Simulation summary

rVV10 predicts that LiH4PCO3 (P21/c) (-2.4% strain applied along the [010] axis) (remark: doubtful) has a hole conductivity effective mass (directional harmonic mean) of 4.601 m₀.
DFT-PBEsol predicts that Sr2Cu2MgO2Se2 (I4/mmm) (at 4 GPa) has a hole conductivity effective mass (directional harmonic mean) of 0.502 m₀.
DFT-PBEsol gives TaMg2N3 (C2/c) (+0.75% strain applied along the [010] axis) a hole conductivity effective mass (directional harmonic mean) of 0.589 m₀, an E(ε) − E(0) of 0.207 meV/atom and a uniaxial stress (tension positive) of 0.800 GPa.
SCAN predicts that SnCdPb3Te5 (R3m) has a hole conductivity effective mass (directional harmonic mean) of 0.184 m₀.